[HSE06 on r2SCAN geometries] a-InGaZnO (In:Ga:Zn = 4:2:3), O atom (bonded to 1 In and 3 Zn at 1.92 to 2.31 Å), defect-free, quenched sample 1 (remark: such values missed their lab check; a learned potential made the glass): ¹⁷O quadrupole coupling constant (C_Q) = -1.77 MHz
[r2SCAN] amorphous In-Zn oxide (In:Zn = 1:1), O atom (bonded to 4 In; 3.42 Å from the defect) at interstitial H (charge -1; as a hydroxyl; nearest metals Zn at 2.7 Å, In at 2.7 Å, In at 2.8 Å, Zn at 2.8 Å and In at 3.0 Å) (remark: such values missed their lab check; a learned potential made the glass; it may ionize in a larger cell; metals trap two of the electrons, and in HSE06 such forms are almost never as stable as charge +1; includes a lasting rearrangement of the glass): ¹⁷O quadrupole coupling constant (C_Q) = 1.44 MHz, electric field gradient asymmetry parameter = 0.86
[LAK on r2SCAN geometries] amorphous InGaZnO4, O atom (bonded to 2 In, 1 Ga and 1 Zn; 2.96 Å from the defect) at an O vacancy (charge +2; the missing O was bonded to 3 In and 1 Ga; nearest metals Ga at 2.2 Å, In at 2.2 Å, In at 2.3 Å, In at 2.6 Å and Ga at 3.4 Å) (remark: such values missed their lab check; a learned potential made the glass): ¹⁷O quadrupole coupling constant (C_Q) = 1.05 MHz
[r2SCAN with semicore states] amorphous indium gallium oxide with an atomic In:Ga ratio of 2:1, O atom (bonded to 3 In and 1 Ga at 1.95 to 2.40 Å), defect-free, quenched sample 1 (remark: such values missed their lab check; a learned potential made the glass; the sign means little, as η is near 1): ¹⁷O quadrupole coupling constant (C_Q) = -2.79 MHz
[HSE06 on r2SCAN geometries] a-InGaZnO (In:Ga:Zn = 5:1:3), O atom (bonded to 3 In at 2.10 to 2.15 Å), defect-free, quenched sample 1 (remark: such values missed their lab check; a learned potential made the glass): ¹⁷O quadrupole coupling constant (C_Q) = 3.93 MHz
[HSE06 on r2SCAN geometries] amorphous In-Ga-Zn oxide (In:Ga:Zn = 3:1:2), O atom (bonded to 1 In and 2 Zn; 3.07 Å from the defect) at an O vacancy holding two H (charge +2; as one H on metal and a hydroxyl; the missing O was bonded to 4 In; nearest metals In at 2.0 Å, In at 2.2 Å, In at 2.3 Å, In at 2.5 Å and Ga at 3.5 Å) (remark: such values missed their lab check; a learned potential made the glass; includes a lasting rearrangement of the glass): ¹⁷O quadrupole coupling constant (C_Q) = 4.74 MHz
[r2SCAN with semicore states] a-InGaZnO (In:Ga:Zn = 1:1:2), O atom (bonded to 1 In and 2 Zn at 1.90 to 2.14 Å), defect-free, quenched sample 5 (remark: such values missed their lab check; a learned potential made the glass): ¹⁷O quadrupole coupling constant (C_Q) = 3.78 MHz
[LAK on r2SCAN geometries] a-InGaZnO (In:Ga:Zn = 2:1:1), O atom (bonded to 2 In and 2 Zn; 3.46 Å from the defect) at an O vacancy (charge 0; the missing O was bonded to 4 In; nearest metals In at 1.9 Å, In at 2.2 Å, In at 2.6 Å, In at 2.7 Å and Zn at 3.2 Å) (remark: such values missed their lab check; a learned potential made the glass): ¹⁷O quadrupole coupling constant (C_Q) = 1.99 MHz
[LAK on r2SCAN geometries] amorphous Ga2O3, O atom (bonded to 3 Ga; 3.70 Å from the defect) at interstitial H (charge +1; as a hydroxyl; nearest metals Ga at 2.4 Å, Ga at 2.5 Å, Ga at 2.5 Å, Ga at 2.7 Å and Ga at 2.8 Å) (remark: such values missed their lab check; a learned potential made the glass): ¹⁷O quadrupole coupling constant (C_Q) = 2.52 MHz
[LAK on r2SCAN geometries] a-InGaZnO (In:Ga:Zn = 3:1:1), O atom (bonded to 2 In and 1 Ga at 1.85 to 2.19 Å), defect-free, quenched sample 2 (remark: such values missed their lab check; a learned potential made the glass): ¹⁷O quadrupole coupling constant (C_Q) = 5.14 MHz
[r2SCAN] amorphous indium zinc oxide with an atomic In:Zn ratio of 1:5, O atom (bonded to 4 Zn; 2.82 Å from the defect) at an O vacancy holding one H (charge +1; as H on metal; the missing O was bonded to 1 In and 3 Zn; nearest metals Zn at 1.9 Å, Zn at 2.0 Å, In at 2.4 Å, Zn at 2.8 Å and Zn at 3.1 Å) (remark: such values missed their lab check; a learned potential made the glass): ¹⁷O quadrupole coupling constant (C_Q) = 1.65 MHz, electric field gradient asymmetry parameter = 0.52
[HSE06 on r2SCAN geometries] a-InGaZnO (In:Ga:Zn = 1:1:4), O atom (bonded to 4 Zn; 3.37 Å from the defect) at interstitial H (charge -1; as a hydroxyl; nearest metals Zn at 2.5 Å, Zn at 2.5 Å, Zn at 2.5 Å, Zn at 2.6 Å and Zn at 3.1 Å) (remark: such values missed their lab check; a learned potential made the glass; metals trap two of the electrons, and in HSE06 such forms are almost never as stable as charge +1; the sign means little, as η is near 1): ¹⁷O quadrupole coupling constant (C_Q) = 2.47 MHz
[r2SCAN] amorphous indium zinc oxide with an atomic In:Zn ratio of 1:2, O atom (bonded to 2 In and 2 Zn; 3.03 Å from the defect) at an O vacancy (charge 0; the missing O was bonded to 2 In and 2 Zn; nearest metals Zn at 1.7 Å, In at 1.8 Å, In at 2.1 Å, Zn at 2.9 Å and Zn at 3.5 Å) (remark: such values missed their lab check; a learned potential made the glass; it may ionize in a larger cell): ¹⁷O quadrupole coupling constant (C_Q) = 1.56 MHz, electric field gradient asymmetry parameter = 0.44
[HSE06 on r2SCAN geometries] amorphous In-Ga-Zn oxide (In:Ga:Zn = 5:1:6), O atom (bonded to 2 In and 1 Zn at 1.90 to 2.16 Å), defect-free, quenched sample 2 (remark: such values missed their lab check; a learned potential made the glass): ¹⁷O quadrupole coupling constant (C_Q) = 3.51 MHz
[HSE06 on r2SCAN geometries] amorphous In-Zn oxide (In:Zn = 5:1), O atom (bonded to 3 In and 1 Zn; 3.29 Å from the defect) at an O vacancy (charge +2; the missing O was bonded to 4 In; nearest metals In at 2.1 Å, In at 2.2 Å, In at 2.3 Å, In at 2.3 Å and In at 3.4 Å) (remark: such values missed their lab check; a learned potential made the glass; includes a lasting rearrangement of the glass; the sign means little, as η is near 1): ¹⁷O quadrupole coupling constant (C_Q) = 1.02 MHz
[HSE06 on r2SCAN geometries] amorphous In-Ga oxide (In:Ga = 1:1), O atom (bonded to 1 In and 2 Ga; to 2 In and 2 Ga without the defect; 3.88 Å from the defect) at interstitial H (charge -1; as a hydroxyl; nearest metals Ga at 2.4 Å, Ga at 2.5 Å, Ga at 2.5 Å, Ga at 2.8 Å and In at 2.9 Å) (remark: such values missed their lab check; a learned potential made the glass; it may ionize in a larger cell; metals trap two of the electrons, and in HSE06 such forms are almost never as stable as charge +1; includes a lasting rearrangement of the glass): ¹⁷O quadrupole coupling constant (C_Q) = 4.53 MHz
[HSE06 on r2SCAN geometries] amorphous In₂O₃, O atom (bonded to 4 In; 3.05 Å from the defect) at an O vacancy holding two H (charge 0; as two H on metals; the missing O was bonded to 4 In; nearest metals In at 2.0 Å, In at 2.2 Å, In at 2.3 Å, In at 2.6 Å and In at 3.7 Å) (remark: such values missed their lab check; a learned potential made the glass): ¹⁷O quadrupole coupling constant (C_Q) = -2.16 MHz
[r2SCAN] amorphous In-Ga-Zn oxide (In:Ga:Zn = 10:1:1), O atom (bonded to 3 In and 1 Zn; 3.60 Å from the defect) at an O vacancy (charge 0; the missing O was bonded to 2 In and 1 Ga; nearest metals Ga at 1.8 Å, In at 2.1 Å, In at 2.6 Å, In at 3.1 Å and In at 3.2 Å) (remark: such values missed their lab check; a learned potential made the glass; it may ionize in a larger cell): ¹⁷O quadrupole coupling constant (C_Q) = 2.08 MHz, electric field gradient asymmetry parameter = 0.25
[HSE06 on r2SCAN geometries] amorphous gallium zinc oxide with an atomic Ga:Zn ratio of 2:1, O atom (bonded to 2 Ga and 1 Zn at 1.84 to 1.97 Å), defect-free, quenched sample 2 (remark: such values missed their lab check; a learned potential made the glass): ¹⁷O quadrupole coupling constant (C_Q) = 5.44 MHz
[HSE06 on r2SCAN geometries] amorphous gallium zinc oxide with an atomic Ga:Zn ratio of 1:1, O atom (bonded to 4 Zn at 1.90 to 2.08 Å), defect-free, quenched sample 1 (remark: such values missed their lab check; a learned potential made the glass): ¹⁷O quadrupole coupling constant (C_Q) = 1.72 MHz
[HSE06 on r2SCAN geometries] a-InGaZnO (In:Ga:Zn = 2:3:1), O atom (bonded to 1 In, 1 Ga and 2 Zn; 3.76 Å from the defect) at interstitial H (charge +1; as a hydroxyl; nearest metals Ga at 2.4 Å, Ga at 2.7 Å, In at 2.7 Å, Zn at 2.8 Å and Ga at 2.9 Å) (remark: such values missed their lab check; a learned potential made the glass): ¹⁷O quadrupole coupling constant (C_Q) = 2.95 MHz
[HSE06 on r2SCAN geometries] amorphous indium zinc oxide with an atomic In:Zn ratio of 2:1, O atom (bonded to 3 In and 1 Zn; 2.61 Å from the defect) at an O vacancy (charge 0; the missing O was bonded to 3 In and 1 Zn; nearest metals In at 1.7 Å, Zn at 1.8 Å, In at 2.2 Å, In at 3.0 Å and In at 3.3 Å) (remark: such values missed their lab check; a learned potential made the glass; it may ionize in a larger cell): ¹⁷O quadrupole coupling constant (C_Q) = 2.01 MHz
[HSE06 on r2SCAN geometries] amorphous indium gallium oxide with an atomic In:Ga ratio of 1:5, O atom (bonded to 1 In and 3 Ga at 1.93 to 2.11 Å), defect-free, quenched sample 2 (remark: such values missed their lab check; a learned potential made the glass): ¹⁷O quadrupole coupling constant (C_Q) = 1.63 MHz
[r2SCAN] amorphous gallium zinc oxide with an atomic Ga:Zn ratio of 1:5, O atom (bonded to 4 Zn at 1.95 to 2.04 Å), defect-free, quenched sample 2 (remark: such values missed their lab check; a learned potential made the glass): ¹⁷O quadrupole coupling constant (C_Q) = 2.76 MHz, electric field gradient asymmetry parameter = 0.36
[LAK on r2SCAN geometries] a-InGaZnO (In:Ga:Zn = 1:3:2), O atom (bonded to 1 In, 1 Ga and 1 Zn at 1.85 to 2.14 Å), defect-free, quenched sample 1 (remark: such values missed their lab check; a learned potential made the glass): ¹⁷O quadrupole coupling constant (C_Q) = 4.41 MHz
[LAK on r2SCAN geometries] a-InGaZnO (In:Ga:Zn = 2:2:1), O atom (bonded to 2 In and 1 Ga; 3.27 Å from the defect) at interstitial H (charge +1; as a hydroxyl; nearest metals In at 2.4 Å, In at 2.6 Å, Ga at 2.7 Å, In at 3.1 Å and In at 3.3 Å) (remark: such values missed their lab check; a learned potential made the glass; includes a lasting rearrangement of the glass): ¹⁷O quadrupole coupling constant (C_Q) = 4.49 MHz
[r2SCAN] a-InGaZnO (In:Ga:Zn = 2:1:2), O atom (bonded to 1 Ga and 3 Zn at 1.90 to 2.08 Å), defect-free, quenched sample 1 (remark: such values missed their lab check; a learned potential made the glass): ¹⁷O quadrupole coupling constant (C_Q) = -2.51 MHz, electric field gradient asymmetry parameter = 0.87
[HSE06 on r2SCAN geometries] a-InGaZnO (In:Ga:Zn = 4:1:1), O atom (bonded to 3 In; 2.41 Å from the defect) at interstitial H (charge +1; as a hydroxyl; nearest metals In at 2.3 Å, In at 2.6 Å, Zn at 2.6 Å, In at 2.6 Å and In at 2.8 Å) (remark: such values missed their lab check; a learned potential made the glass): ¹⁷O quadrupole coupling constant (C_Q) = 5.71 MHz
[HSE06 on r2SCAN geometries] amorphous In-Ga-Zn oxide (In:Ga:Zn = 1:3:6), O atom (bonded to 1 In, 1 Ga and 1 Zn at 1.87 to 2.20 Å), defect-free, quenched sample 2 (remark: such values missed their lab check; a learned potential made the glass): ¹⁷O quadrupole coupling constant (C_Q) = 4.35 MHz
[r2SCAN] amorphous indium gallium oxide with an atomic In:Ga ratio of 1:2, O atom (bonded to 1 In and 3 Ga; 3.58 Å from the defect) at an O vacancy (charge 0; the missing O was bonded to 1 In and 2 Ga; nearest metals Ga at 1.6 Å, Ga at 1.7 Å, In at 2.2 Å, In at 3.3 Å and Ga at 3.5 Å) (remark: such values missed their lab check; a learned potential made the glass): ¹⁷O quadrupole coupling constant (C_Q) = 4.82 MHz, electric field gradient asymmetry parameter = 0.13
[LAK on r2SCAN geometries] a-InGaZnO (In:Ga:Zn = 1:4:1), O atom (bonded to 3 Ga; to 1 In and 2 Ga without the defect; 1.75 Å from the defect) at an O vacancy (charge +2; the missing O was bonded to 1 In and 2 Ga; nearest metals Ga at 1.7 Å, Ga at 2.1 Å, In at 2.8 Å, Zn at 3.0 Å and Ga at 3.4 Å) (remark: such values missed their lab check; a learned potential made the glass): ¹⁷O quadrupole coupling constant (C_Q) = 4.67 MHz